Calculated properties

When a complex of a missing boron atom and beryllium incorporated on the boron sublattice in hexagonal boron nitride (in the -1 charge state with spin 1/2, roughly C1 point symmetry, at the measured lattice) is calculated with r2SCAN on HSE06 geometries, the total spin-up minus spin-down population of the B atoms is 0.02 electrons, the total spin-up minus spin-down population of the Be atoms is 0.00 electrons and the total spin-up minus spin-down population of the N atoms is 0.98 electrons.